compound; functional; result
P in Ge(001) at −1.5% strain under Br at Δμ = −0.05 eV; VASP (PBE); "surface energy 0.289 J/m²; clearing potential -0.632 eV; mean surface stress -0.282 N/m; distance to a phase boundary 0.49 eV; segregation energy -0.539 eV"
In-containing Si(001) in equilibrium with a reservoir of I at Δμ = −0.76 eV; r2SCAN; "surface energy 1.13 J/m²; mean surface stress -0.545 N/m; distance to a phase boundary 0.23 eV; segregation energy -1.62 eV"
Si-containing Ge(001) at +2% strain in equilibrium with a reservoir of Te at Δμ = −0.08 eV; our DFT code (r2SCAN); "surface energy 0.218 J/m²; clearing potential -0.938 eV; mean surface stress -0.280 N/m; distance to a phase boundary 0.86 eV; segregation energy -0.0959 eV"